Computed values

- α-cristobalite SiO2(101) with 4.9 single silanols per nm², etch step (*O)2SiF2 + HCl(g) + NH3(g) → (*O)SiClF2 + *OH + NH3(g) (HCl breaking the Si-O back bond, with NH3 as the proton's relay; once the site has reacted with 1 HF), 1.63 nm² cell: HSE06-D3(BJ)//r²SCAN+rVV10 (remark: r2SCAN+rVV10 missed its lab check on barriers; a higher saddle may lie on the way; the saddle covers only a later part of the step; the saddle covers only part of the step) reverse barrier (from the adsorbed products) 0.08 eV
- m-Hf₀.₅Zr₀.₅O₂ (space group P21/c) with substitutional Sc at 3.12% of cation sites and F at 1.56% of anion sites, fully relaxed Zr₁₆Hf₁₅ScO₆₃F supercell, one special quasi-random structure: r²SCAN+rVV10 effective coordination number of O 3.4, mean bond length of O 2.134 Å, effective coordination number of F 2.9, mean bond length of F 2.188 Å
- (2×1)-reconstructed diamond(100) surface, each dimer carbon bonded to a single H, etch step (*C)2(*CH)CH + H2O(g) → (*C)2(*CH)C(OH) + H2(g) (H2O replacing H), cell area 1.01 nm²: rev-vdW-DF2//r²SCAN+rVV10 (remark: not checked against measurements) adsorption energy before reaction (negative if bound) -0.10 eV, reaction energy (from the separated reactants to the separated products) 0.73 eV, reaction energy (from the separated reactants to the adsorbed products, before desorption) 0.67 eV, desorption energy of the gaseous product 0.06 eV
- amorphous Ga-Zn-O with Ga:Zn = 2:1, O atom (bonded to 2 Ga and 1 Zn; 2.94 Å from the defect) at an O vacancy (charge 0; the missing O was bonded to 2 Ga and 1 Zn; nearest metals Ga at 1.5 Å, Ga at 1.6 Å, Zn at 2.4 Å, Zn at 3.1 Å and Ga at 3.2 Å): r2SCAN (remark: not checked against measurements; a learned potential made the glass; with the core hole its sign may differ) initial-state O 1s binding-energy shift (relative to its element's mean in the defect-free film) -0.11 eV, initial-state O 1s binding-energy shift (relative to the same atom without the defect) 0.12 eV